Simulation summary

Calculations on TeSO₄ (Cc) with hybrid DFT (HSE06) yield an a-axis length of 7.833 Å, a unit-cell edge length b of 12.44 Å and a lattice parameter c of 4.517 Å.

With DFT (r2SCAN), we obtain for a sheet of Ag2TcBr6 an a-axis length of 6.919 Å and a z_max − z_min of the atomic positions of 2.886 Å.

Calculations on Y_{Zr} (site 1 of 2) in ordered Hf₀.₂₅Zr₀.₇₅O₂ (P-4m2) (8.33% Y doping) with DFT (r2SCAN) yield an a-axis length of 3.609 Å, a lattice parameter c of 10.43 Å, an average nearest-neighbor distance at the 4-coordinate dopant site of 2.251 Å and a per-atom volume change ΔV/V0 of 0.966 %.

With DFT-PBEsol, we obtain for Sc_{Ca} (16-fold site) in Ca₃Au₂Ga₇ (C2/m) (on 1 of 9 sublattice sites) an a-axis length of 9.545 Å, a unit-cell edge length b of 5.508 Å, a lattice parameter c of 9.244 Å, an average nearest-neighbor distance at the 16-coordinate dopant site of 3.223 Å and a per-atom volume change ΔV/V0 of -1.532 %.